Calculated properties

When a gain peak (mostly the symmetric Ge-H stretch of GeH3 bonded to Ge) in the infrared difference spectrum (after less before, reacting groups only, field normal to the surface, 20 cm-1 line width) of the step Ge2H6(g) → GeH3* + GeH3* (at two bonded surface atoms (bare Ge and bare Ge)) on Si(110) covered with hydrogen except at the reacting site (cell area 1.3 nm²) is calculated with r2SCAN+rVV10 (remark: not checked against measurements; the product may have lower forms), the IR intensity gain per cell, expressed as a single line of equal peak height is 69 km/mol.

We ran r2SCAN+rVV10 on a gain peak (mostly the C-H stretch of CH3 bonded to Ru and Si; the lower in wavenumber of 2 such) in the infrared difference spectrum (after less before, reacting groups only, field normal to the surface, 20 cm-1 line width) of the step SiHMe3 → SiMe3* + H* on bare Ru(0001) (1.0 nm² cell) (remark: not checked against measurements; the product may have lower forms) and found that its IR intensity gain per cell, expressed as a single line of equal peak height is 1.5 km/mol.